{"compound": "orthorhombic NiCoPr4", "space_group": "Pmc21", "method": "r²SCAN, quasi-harmonic to first order", "direction-averaged linear expansion coefficient αL(300 K) computed with the r2SCAN functional [×10⁻⁶ K⁻¹]": 10.7, "r²SCAN mean coefficient of linear thermal expansion (CLTE) between 300 and 1000 K [×10⁻⁶ K⁻¹]": 11.0, "thermodynamic Gruneisen parameter γth at T = 300 K from the r2SCAN meta-GGA": 0.92, "constant-volume thermal pressure coefficient at 300 K from the r2SCAN functional [MPa/K]": 1.45}
{"compound": "TbNi6Ge4", "space_group": "P-6m2", "method": "r²SCAN, quasi-harmonic to first order", "direction-averaged linear expansion coefficient αL(300 K) computed with the r2SCAN functional [×10⁻⁶ K⁻¹]": 11.7, "r²SCAN mean coefficient of linear thermal expansion (CLTE) between 300 and 1000 K [×10⁻⁶ K⁻¹]": 12.4, "thermodynamic Gruneisen parameter γth at T = 300 K from the r2SCAN meta-GGA": 1.94, "constant-volume thermal pressure coefficient at 300 K from the r2SCAN functional [MPa/K]": 5.65}
{"compound": "wurtz-stannite MgCu2SiSe4", "method": "r²SCAN, quasi-harmonic to first order", "direction-averaged linear expansion coefficient αL(300 K) computed with the r2SCAN functional [×10⁻⁶ K⁻¹]": 9.9, "r²SCAN mean coefficient of linear thermal expansion (CLTE) between 300 and 1000 K [×10⁻⁶ K⁻¹]": 10.6, "thermodynamic Gruneisen parameter γth at T = 300 K from the r2SCAN meta-GGA": 1.10, "constant-volume thermal pressure coefficient at 300 K from the r2SCAN functional [MPa/K]": 1.90, "coefficient of thermal expansion αa in the a direction at 300 K calculated with r2SCAN [×10⁻⁶ K⁻¹]": 9.4, "linear thermal expansion coefficient along the b axis at 300 K (r2SCAN) [×10⁻⁶ K⁻¹]": 12.5}
{"compound": "grossite Al4CaO7", "method": "r²SCAN, quasi-harmonic to first order", "direction-averaged linear expansion coefficient αL(300 K) computed with the r2SCAN functional [×10⁻⁶ K⁻¹]": 2.5, "r²SCAN mean coefficient of linear thermal expansion (CLTE) between 300 and 1000 K [×10⁻⁶ K⁻¹]": 4.1, "thermodynamic Gruneisen parameter γth at T = 300 K from the r2SCAN meta-GGA": 0.41, "constant-volume thermal pressure coefficient at 300 K from the r2SCAN functional [MPa/K]": 0.91, "experiment": "linear thermal expansion coefficient 5 10⁻⁶/K (273 to 1123 K)"}
{"compound": "orthorhombic Lu2SrO4", "space_group": "Pnma", "method": "r²SCAN, quasi-harmonic to first order", "direction-averaged linear expansion coefficient αL(300 K) computed with the r2SCAN functional [×10⁻⁶ K⁻¹]": 9.5, "r²SCAN mean coefficient of linear thermal expansion (CLTE) between 300 and 1000 K [×10⁻⁶ K⁻¹]": 10.53, "thermodynamic Gruneisen parameter γth at T = 300 K from the r2SCAN meta-GGA": 1.50, "constant-volume thermal pressure coefficient at 300 K from the r2SCAN functional [MPa/K]": 3.73}
{"compound": "orthorhombic Ta2TmN4", "space_group": "Cmcm", "method": "r²SCAN, quasi-harmonic to first order", "direction-averaged linear expansion coefficient αL(300 K) computed with the r2SCAN functional [×10⁻⁶ K⁻¹]": 7.3, "r²SCAN mean coefficient of linear thermal expansion (CLTE) between 300 and 1000 K [×10⁻⁶ K⁻¹]": 8.48, "thermodynamic Gruneisen parameter γth at T = 300 K from the r2SCAN meta-GGA": 2.15, "constant-volume thermal pressure coefficient at 300 K from the r2SCAN functional [MPa/K]": 5.90}
{"compound": "cubic Al5Bi3O12", "space_group": "Ia-3d", "method": "r²SCAN, quasi-harmonic to first order", "direction-averaged linear expansion coefficient αL(300 K) computed with the r2SCAN functional [×10⁻⁶ K⁻¹]": 10.7, "r²SCAN mean coefficient of linear thermal expansion (CLTE) between 300 and 1000 K [×10⁻⁶ K⁻¹]": 12.1, "thermodynamic Gruneisen parameter γth at T = 300 K from the r2SCAN meta-GGA": 2.08, "constant-volume thermal pressure coefficient at 300 K from the r2SCAN functional [MPa/K]": 5.45}
{"compound": "epsilon-FeSi", "space_group": "P213", "method": "r²SCAN, quasi-harmonic to first order", "direction-averaged linear expansion coefficient αL(300 K) computed with the r2SCAN functional [×10⁻⁶ K⁻¹]": 8.4, "r²SCAN mean coefficient of linear thermal expansion (CLTE) between 300 and 1000 K [×10⁻⁶ K⁻¹]": 9.3, "thermodynamic Gruneisen parameter γth at T = 300 K from the r2SCAN meta-GGA": 1.45, "constant-volume thermal pressure coefficient at 300 K from the r2SCAN functional [MPa/K]": 4.70, "experiment": "linear thermal expansion coefficient 12.7 10⁻⁶/K (293 to 1343 K)"}